[DFT (r2SCAN)] tetragonal Rb2PdBr4Cl2 [No. 139], neutral palladium-on-bromine antisite defect, 36-atom cell, chemical potentials of the pure elements (remark: doubtful): E_f = 0.49 eV
[PET-MAD-S 1.6 (machine-learned potential)] Y4AuAl3 [P4/mmm], neutral Y interstitial, 32-atom cell, from the pure elements: E_f = 3.16 eV
[r²SCAN+rVV10] tetragonal FeGaAl [No. 107], neutral aluminum-on-iron antisite defect, 27-atom cell, chemical potentials of the pure elements (remark: doubtful: the cell, or its vacuum, may be too small for this result): E_f = 1.40 eV
[MACE-MPA-0 (machine-learned potential)] trigonal InGaAl2N4 [No. 156], neutral indium-site vacancy (site 2 of 2), 48-atom cell, chemical potentials of the pure elements: E_f = 4.67 eV
[DFT (PBEsol)] Na2HgBr4 [Cmmm], neutral Hg interstitial, 28-atom cell, from the pure elements: E_f = 0.50 eV
[hybrid DFT (HSE06)] orthorhombic TaPt [No. 51], neutral platinum-on-tantalum antisite defect (site 1 of 2), supercell size: 24 atoms, chemical potential limit: Ta-rich (remark: doubtful: it includes the strain energy of another functional's geometry): E_f = 2.06 eV
[DFT (r2SCAN)] CoAl5 [I4/mcm], neutral Al vacancy (9-fold site), 24-atom cell, Al-rich: E_f = 1.18 eV
[r²SCAN+D3(BJ)] BaMoO3 [R-3m], neutral Mo vacancy (site 1 of 2), 30-atom cell, from the pure elements: E_f = -0.55 eV
[hybrid DFT (HSE06)] Mg3Y3PdGa2 [P31m], neutral Pd-on-Mg antisite, 27-atom cell, from the pure elements (remark: doubtful: it includes the strain energy of another functional's geometry): E_f = -0.44 eV
[PET-OMat-S (machine-learned potential)] MgHfNi4 [F-43m], neutral Hf vacancy, 24-atom cell, from the pure elements: E_f = 3.02 eV
[MACE-MPA-0 (machine-learned potential)] Pt8Au [I4/mmm], neutral Au-on-Pt antisite (next to 2 Au and 10 Pt), 27-atom cell, Pt-rich: E_f = -0.14 eV
[BEEF-vdW] tetragonal Ca2Pt4ZnSn3 [No. 115], neutral platinum interstitial, 30-atom cell, chemical potentials of the pure elements (remark: doubtful: it includes the strain energy of another functional's geometry): E_f = 0.56 eV